DFT results

NaPbPdO4 (space group C2/c) / r2SCAN / effective mass of electrons: 0.86 m0
RbInBr2 (space group P4/mmm) / r2SCAN+rVV10 / effective mass of electrons: 0.35 m0
C14H11N5 (space group P-1) / r2SCAN+rVV10 / effective mass of electrons: 8.20 m0
Bi3AlTe6 (space group Cmc2_1) / r2SCAN+rVV10 / effective mass of electrons: 0.26 m0
SrZnOSe (space group Cmc2_1) / r2SCAN / effective mass of electrons: 0.25 m0
BaLaNiRuO6 (space group I-4) / r2SCAN+U / effective mass of electrons: 6.80 m0
TlZnInCl6 (space group P312) / r2SCAN+rVV10 / effective mass of electrons: 1.60 m0
KGe(CO3)(PO4) (space group P21) / r2SCAN / effective mass of electrons: 0.77 m0
barium zincate (space group Pna2_1) / r2SCAN / effective mass of electrons: 0.38 m0
ZrTiCo2Sb2 (space group Pm) / r2SCAN / effective mass of electrons: 1.80 m0
(NH4)2MnF6 (space group P6_3mc) / r2SCAN+U+rVV10 / effective mass of electrons: 9.90 m0
KVBr3 (space group P6_3/mmc) / r2SCAN+U+rVV10 / effective mass of electrons: 4.50 m0
K2Hg(SeO3)2 (space group R-3m) / r2SCAN / effective mass of electrons: 0.53 m0
C9H11ClN2O (space group P-1) / r2SCAN+rVV10 / effective mass of electrons: 11.00 m0
KMnCl3·2H2O (space group P-1) / r2SCAN+U / effective mass of electrons: 0.42 m0
Ba2V2TeO10 (space group Pbca) / r2SCAN / effective mass of electrons: 6.50 m0